DFT results

We ran DFT (r2SCAN) on a (10-11) thin film of Fe3SnGe (~8 Å thick, indexed on the ordered crystal's axes, outermost Fe replaced by Co) and found that its magnetization M is 1.3 μB per atom.